Computed values

| formula | symmetry | system | theory | remark | result |
|---|---|---|---|---|---|
| monoclinic HfO2 | P21/c | Lu on Hf's site next to interstitial Cu, charge +2 | r²SCAN | such values missed their lab check, which had only other elements | initial-state ΔBE(Hf 4f) vs. defect-free crystal (single atom at r = 2.8 Å from defect center) 0.50 eV; initial-state ΔBE(Hf 4f) vs. defect-free crystal (single atom at r = 3.2 Å from defect center) 0.51 eV; initial-state ΔBE(Hf 4f) vs. defect-free crystal (single atom at r = 4.5 Å from defect center) 0.62 eV |
| HfSiO<sub>4</sub> | I4<sub>1</sub>/amd | aluminum–phosphorus complex (AlSi–PSi), charge 0 | r²SCAN | such values missed their lab check, which had only other elements | initial-state Hf 4f BE shift vs. the perfect crystal (avg. of 2 atoms, 2.8 Å from defect center) -0.08 eV; initial-state Hf 4f core-level binding-energy shift relative to the perfect crystal (single atom 4.1 Å from the defect center, lower value of the 2 inequivalent sites at that distance) -0.25 eV; initial-state Hf 4f core-level binding energy shift relative to the pristine crystal for an atom 4.1 Å from the defect center (higher value of 2 inequivalent site types at that distance) 0.21 eV |